First-principles data

We ran r2SCAN meta-GGA on monoclinic ordered BeSnAs₀.₅P₁.₅ (space group C2, No. 5) (elements: As and Sn) and found that its lowest E_f(As_Sn + Sn_As) is 2.16 eV.